Calculated properties

wurtzite ZnO (P63mc)
functional: r2SCAN
energy to dissolve one formula unit of the magnesium compound in the host: 196 meV per formula unit
energy to dissolve one formula unit of the host in the rock-salt magnesium compound: 180 meV per formula unit
energy of the random half-and-half alloy on the host's lattice, above the two compounds: 106 meV per formula unit